Task: estimate the r2SCAN result for the Y–C complex (Y_Al–C_Al) in α-Al2O3 (charge +1, atom: O with 1 C at 1.30 Å, 1 Al at 2.02 Å and 1 Y at 2.38 Å, 1.3 Å from the defect).
Answer: ground-state partial charge on oxygen from Bader analysis -1.36 e and defect-induced change in the Bader charge on oxygen 0.31 e

Task: estimate the r2SCAN on r2SCAN+rVV10 geometries result for a surface O atom (bonded to Si, and to Zr of the adsorbate; 0.4 Å below the adsorbate-free surface's top heavy atom; one of 2 alike) beside the adsorbed product of the step O-H* + O-Zr(NEtMe)3* → (O)2Zr(NEtMe)2* + HNEtMe (earlier: Zr(NEtMe)4 binds at O-H and loses NEtMe as HNEtMe) on amorphous SiO2 with 4.1 OH per nm² (coverage 0.69 per nm²) (remark: one small patch, and a learned potential made the glass; the surface is metastable, as it has a lower form; the product may have lower forms).
Answer: Bader effective charge of oxygen in the ground state -1.49 e, QTAIM charge of O in the presence of the core hole, including the hole's charge -0.85 e and peak-to-peak variation of the initial-state oxygen 1s shift among like atoms 0.34 eV

Q: What does r2SCAN give for the Y–S complex (Y_Hf–S_O) in monoclinic HfO2 (space group P21/c) (-1 charge state, on the oxygen site with 3 hafnium neighbors between 2.04 and 2.14 Å)?
A: The mean Bader charge on 2 O atoms at 3.4 Å from the defect centre is -1.36 e, the mean Bader charge on 2 O atoms at 3.5 Å from the defect centre is -1.35 e, the mean Bader charge on 2 O atoms at 3.9 Å from the defect centre is -1.33 e and the q_Bader(Hf) for one atom 4.0 Å from the defect center is 2.63 e.

Task: estimate the r2SCAN on r2SCAN+rVV10 geometries result for a surface O atom (bonded to H and Zr, and to Mg of the adsorbate; 0.5 Å above the adsorbate-free surface's top heavy atom) beside intact adsorbed MgCp2 on hydroxylated (-111) surface of monoclinic ZrO2 with 4.5 bridging OH groups per nm² (coverage 0.75 × 10¹⁴ cm⁻²) (remark: partly dissociated, with a bond stretched by over 18%; a bond of the surface opens).
Answer: Bader effective charge of oxygen in the ground state -1.35 e and QTAIM charge of O in the presence of the core hole, including the hole's charge -0.90 e